DFT results

formula; symmetry; functional; remark; result
BaYCuSeS₂; Cmcm; r2SCAN+SOC; -; "undoped a-axis Seebeck coefficient at 600 K -373 uV/K; thermoelectric power of the undoped crystal parallel to the b axis at 600 K -817 uV/K; Seebeck coefficient Sc of the undoped material at 600 K -16 uV/K"
Ba₂ZrTaS₆; P2₁/c; HSE06+SOC; -; "undoped thermopower at room temperature with ∇T along the direction of best electrical conduction -8 uV/K; S (undoped, second-best conducting axis, 300 K) -9 uV/K"
AgBSe2; C2/c; HSE06+SOC; -; S (undoped, 900 K) 86 uV/K
2H-MoS₂; -; r2SCAN+SOC; The undoped crystal's own electrons and holes change the coefficient by 10 μV/K or more up to 10¹⁸ per cm³ at 900 K, and the second set's often at heavier doping and lower temperature too. Those values hang on the gap, and on giving electrons and holes the same relaxation time. r2SCAN usually makes a gap too narrow. HSE06 gives these bands a gap of 1.42 eV; Seebeck coefficient Sc of the undoped material at 900 K 188 uV/K
Sb2S3; C2/m; r2SCAN+SOC; The undoped crystal's own electrons and holes change the coefficient by 10 μV/K or more up to 10¹⁸ per cm³ at 900 K, and the second set's often at heavier doping and lower temperature too. Those values hang on the gap, and on giving electrons and holes the same relaxation time. r2SCAN usually makes a gap too narrow. HSE06 gives these bands a gap of 1.69 eV; S (undoped, 600 K) -569 uV/K